r²SCAN+rVV10 predicts that the band of the C-C stretch of CH bonded to two C and Pt (mixed with the bend of CH bonded to two C and Pt; C-C stretch of CH3 bonded to C; the highest in wavenumber of 3 such; one mode per cell) at the reacting site after the step Pt(MeCp)Me3 → Pt(MeCp)Me2* + Me* on Ru(0001), with a quarter layer of O in hcp hollows (2×2) (1.0 nm² cell) (remark: the product may have lower forms) has an average bond length for the stretching mode of 1.423 Å, a Cartesian interatomic force constant along the bond of 27.2 eV/Å² and a contribution of the assigned motion to the band of 42 %.
PBEsol predicts that the band of the symmetric C-H stretch of CH2 bonded to C and Ga (one mode per cell) at the reacting site after the step O-H* + GaEt3 → O-GaEt2* + C2H6 on (-111) facet of monoclinic HfO<sub>2</sub> hydroxylated to 2.3 terminal and 2.3 bridging OH sites per nm² (1.3 nm² surface cell) (remark: the product may have lower forms) has an average bond length for the stretching mode of 1.106 Å.
PBEsol gives the band of the Si-O stretch of OH bonded to Si (mixed with the Si-O stretch of O bonded to Hf and Si; the higher in wavenumber of 2 such; one mode per cell) at the reacting site after the step O-H* + O-HfI3* → (O)2HfI2* + HI (earlier: HfI4 binds at O-H and loses I as HI) on amorphous SiO<sub>2</sub> with a surface OH density of 4.1 nm⁻² (1.5 nm² surface cell) (remark: one small patch, and a learned potential made the glass; the product may have lower forms) an average bond length for the stretching mode of 1.607 Å.
r²SCAN+rVV10 gives the band of the symmetric Mo-O stretch of O bonded to Ir and Mo (one mode per cell) at the reacting site before the step MoO2Cl* → MoO2* + Cl* (earlier: MoO2Cl2 dissociates at its bond to Cl) on bare iridium (111) substrate (1.0 nm² surface cell) an average bond length for the stretching mode of 1.768 Å and a Cartesian interatomic force constant along the bond of 30.5 eV/Å².
PBEsol predicts that the band of the Si-H stretch of SiH bonded to three Si (2 modes per cell) beside the reacting site before the step AsH3(g) → AsH2* + H* (at two bonded surface atoms (bare Si and bare Si)) on otherwise H-covered Si(110) (1.3 nm² cell) has an average bond length for the stretching mode of 1.509 Å.
rev-vdW-DF2 predicts that the band of the symmetric W-F stretch of F bonded to two W (mixed with the W-F stretch of F bonded to Mo and W; one mode per cell) at the reacting site after the step MoF6 → MoF5* + F* on bare tungsten (110) substrate (1.1 nm² surface cell) (remark: the product may have lower forms) has an average bond length for the stretching mode of 2.129 Å.
PBEsol predicts that the band of the Si-N stretch of NH2 bonded to Si (mixed with the motion of the slab's own bonds; 3 modes per cell) at the reacting site after the step N-H* + Hf(MeCp)2Me(OMe) → N-Hf(MeCp)2(OMe)* + CH4 on β-Si<sub>3</sub>N<sub>4</sub>(0001) with 6.0 NH<sub>2</sub>/nm² and 6.0 NH/nm² (1.5 nm² surface cell) (remark: the product may have lower forms) has an average bond length for the stretching mode of 1.727 Å.
r²SCAN+rVV10 gives the band of the symmetric Mo-C stretch of CH2 bonded to C and three Mo (mixed with the skeletal bend at CH2 bonded to C and three Mo; skeletal bend at Mo bonded to C and 10 Mo; one mode per cell) at the reacting site before the step Et* + H* → C2H6 (earlier: C2H6 dissociates at a bond to H) on bare Mo(110) (1.1 nm² cell) an average bond length for the stretching mode of 2.292 Å, a Cartesian interatomic force constant along the bond of 4.6 eV/Å² and a contribution of the assigned motion to the band of 61 %.